Computed values

r²SCAN predicts that a Ge dangling bond (backed by three Ge) near the interface of GeO2 on Ge(001) (1.5 Å into the Ge from interface 2, total charge +1, reaction: Ge-H → bare Ge + H in a nearby bond) (remark: one path at one site in one model; a carrier stays in the bands, so the reacting atoms have another charge; only H's modes are counted; not checked against measurements) has a ΔZPE of the forward barrier for H of -0.058 eV, a zero-point energy contribution to the forward reaction barrier for deuterium of -0.041 eV, a ΔE_ZPE,rev (H) of -0.038 eV, a zero-point correction to the reverse barrier with deuterium of -0.027 eV, a ΔE_ZPE (reaction, H) of -0.020 eV and a ZPE correction to ΔE_rxn with D in place of H of -0.014 eV. r²SCAN predicts that a Si dangling bond (backed by two C and one N) near the interface of nitrided SiO2 on 4H-SiC(11-20) (0.6 Å into the 4H-SiC from interface 2, total charge +1, reaction: Si-H + H on an anion → bare Si + H2) (remark: one path at one site in one model; the reactants have a lower arrangement; only H's modes are counted; the same calculation in HSE06 missed its lab check) has a ΔZPE of the forward barrier for H of -0.165 eV, a zero-point energy contribution to the forward reaction barrier for deuterium of -0.117 eV, a ΔE_ZPE,rev (H) of -0.025 eV, a zero-point correction to the reverse barrier with deuterium of -0.018 eV, a ΔE_ZPE (reaction, H) of -0.140 eV and a ZPE correction to ΔE_rxn with D in place of H of -0.099 eV. r²SCAN gives an As dangling bond (backed by one Al, one Ga and one In) near the interface of Al2O3 on As-terminated In0.5Ga0.5As(001) (1.0 Å into the In0.5Ga0.5As from interface 2, the lower As-terminated (001) face of In0.5Ga0.5As against Al2O3, total charge 0, reaction: As• + NH3 → As-NH2 + H) (remark: one path at one site in one model; the bonds that change differ from those named; the released atom ends up bonded, not free; only H's modes are counted; not checked against measurements) a ΔZPE of the forward barrier for H of -0.211 eV, a zero-point energy contribution to the forward reaction barrier for deuterium of -0.150 eV, a ΔE_ZPE,rev (H) of -0.081 eV, a zero-point correction to the reverse barrier with deuterium of -0.057 eV, a ΔE_ZPE (reaction, H) of -0.131 eV and a ZPE correction to ΔE_rxn with D in place of H of -0.093 eV. r²SCAN gives V_O defect in the interface region of a-HfO2 on a-In3GaZn2O8 (0.1 Å into the amorphous HfO2 from interface 1, total charge 0, reaction: the O vacancy + H2 → 2 H on its cations) (remark: one path at one site in one model; only H's modes are counted; not checked against measurements) a ΔZPE of the forward barrier for H of -0.174 eV, a zero-point energy contribution to the forward reaction barrier for deuterium of -0.123 eV, a ΔE_ZPE,rev (H) of -0.105 eV, a zero-point correction to the reverse barrier with deuterium of -0.074 eV, a ΔE_ZPE (reaction, H) of -0.069 eV and a ZPE correction to ΔE_rxn with D in place of H of -0.049 eV. r²SCAN gives a trivalent silicon defect bonded to three oxygen atoms near the boundary between nitrided SiO2 and (001) silicon (5.8 Å into the amorphous SiO2 from interface 1, total charge 0, reaction: Si-H → bare Si + H on a nearby anion) (remark: one path at one site in one model; only H's modes are counted; the same calculation in HSE06 missed its lab check) a ΔZPE of the forward barrier for H of -0.096 eV, a zero-point energy contribution to the forward reaction barrier for deuterium of -0.068 eV, a ΔE_ZPE,rev (H) of -0.151 eV, a zero-point correction to the reverse barrier with deuterium of -0.107 eV, a ΔE_ZPE (reaction, H) of 0.055 eV and a ZPE correction to ΔE_rxn with D in place of H of 0.039 eV. r²SCAN gives a single oxygen vacancy near the interface between (100)-oriented orthorhombic Hf0.5Zr0.5O2 and the amorphous SiO2 beneath it (1.8 Å into the orthorhombic Hf0.5Zr0.5O2 from interface 1, total charge 0, reaction: the O vacancy + H2 → 2 H on its cations) (remark: one path at one site in one model; only H's modes are counted; not checked against measurements) a ΔZPE of the forward barrier for H of 0.001 eV, a zero-point energy contribution to the forward reaction barrier for deuterium of 0.001 eV, a ΔE_ZPE,rev (H) of -0.021 eV, a zero-point correction to the reverse barrier with deuterium of -0.015 eV, a ΔE_ZPE (reaction, H) of 0.022 eV and a ZPE correction to ΔE_rxn with D in place of H of 0.016 eV. r²SCAN predicts that regular O site near the interface between amorphous In2O3 and amorphous HfO2 on top of it (1.6 Å into the amorphous In2O3 from interface 2, total charge +1, reaction: O-H → H on another O, sought towards the channel's middle) (remark: one path at one site in one model; the reactants have a lower arrangement; only H's modes are counted; not checked against measurements) has a ΔZPE of the forward barrier for H of -0.146 eV, a zero-point energy contribution to the forward reaction barrier for deuterium of -0.103 eV, a ΔE_ZPE,rev (H) of -0.121 eV, a zero-point correction to the reverse barrier with deuterium of -0.086 eV, a ΔE_ZPE (reaction, H) of -0.024 eV and a ZPE correction to ΔE_rxn with D in place of H of -0.017 eV. r²SCAN gives V_O defect in the interface region of a-HfO2 on a-InGa3Zn2O8 (0.7 Å into the amorphous InGa3Zn2O8 from interface 1, total charge +1, reaction: H in the O vacancy → the vacancy + H on a nearby anion) (remark: one path at one site in one model; only H's modes are counted; not checked against measurements) a ΔZPE of the forward barrier for H of -0.078 eV, a zero-point energy contribution to the forward reaction barrier for deuterium of -0.055 eV, a ΔE_ZPE,rev (H) of -0.179 eV, a zero-point correction to the reverse barrier with deuterium of -0.127 eV, a ΔE_ZPE (reaction, H) of 0.101 eV and a ZPE correction to ΔE_rxn with D in place of H of 0.071 eV. r²SCAN predicts that an Si2=N• dangling bond near the Si3N4/Si(001) interface (1.6 Å into the amorphous Si3N4 from interface 1, total charge +1, reaction: N-H + H in a bond of the channel → bare N + H2) (remark: one path at one site in one model; only H's modes are counted; not checked against measurements) has a ΔZPE of the forward barrier for H of -0.134 eV, a zero-point energy contribution to the forward reaction barrier for deuterium of -0.095 eV, a ΔE_ZPE,rev (H) of -0.047 eV, a zero-point correction to the reverse barrier with deuterium of -0.033 eV, a ΔE_ZPE (reaction, H) of -0.087 eV and a ZPE correction to ΔE_rxn with D in place of H of -0.062 eV. r²SCAN gives a Si₂Ge-back-bonded Ge dangling bond near the interface of SiO2 with strain-free Si0.5Ge0.5(001) (1.4 Å into the Si0.5Ge0.5 from interface 1, total charge 0, reaction: Ge-H → bare Ge + H in a nearby bond) (remark: one path at one site in one model; only H's modes are counted; the same calculation in HSE06 missed its lab check) a ΔZPE of the forward barrier for H of -0.069 eV, a zero-point energy contribution to the forward reaction barrier for deuterium of -0.049 eV, a ΔE_ZPE,rev (H) of -0.055 eV, a zero-point correction to the reverse barrier with deuterium of -0.039 eV, a ΔE_ZPE (reaction, H) of -0.014 eV and a ZPE correction to ΔE_rxn with D in place of H of -0.010 eV. r²SCAN gives oxygen vacancy (V_O) in the vicinity of the Si4O5N2/Si(001) interface (4.7 Å into the amorphous Si4O5N2 from interface 1, total charge 0, reaction: among the atoms of Si-Si + a free H atom, a step that forms Si-H) (remark: one path at one site in one model; a more direct path may be much lower; the start was held apart, and is no minimum; a doubtful saddle; no saddle lies above both ends; more than one step, with one saddle converged; only H's modes are counted; not checked against measurements) a ΔZPE of the forward barrier for H of 0.000 eV, a zero-point energy contribution to the forward reaction barrier for deuterium of 0.000 eV, a ΔE_ZPE,rev (H) of -0.185 eV, a zero-point correction to the reverse barrier with deuterium of -0.131 eV, a ΔE_ZPE (reaction, H) of 0.185 eV and a ZPE correction to ΔE_rxn with D in place of H of 0.131 eV. r²SCAN predicts that regular O site near the interface between amorphous InGaZnO4 and amorphous HfO2 on top of it (3.3 Å into the amorphous HfO2 from interface 2, total charge +1, reaction: O-H → H on another O, sought towards the channel's middle) (remark: one path at one site in one model; the reactants have a lower arrangement; the products have a lower arrangement; only H's modes are counted; not checked against measurements) has a ΔZPE of the forward barrier for H of -0.127 eV, a zero-point energy contribution to the forward reaction barrier for deuterium of -0.090 eV, a ΔE_ZPE,rev (H) of -0.138 eV, a zero-point correction to the reverse barrier with deuterium of -0.098 eV, a ΔE_ZPE (reaction, H) of 0.011 eV and a ZPE correction to ΔE_rxn with D in place of H of 0.008 eV.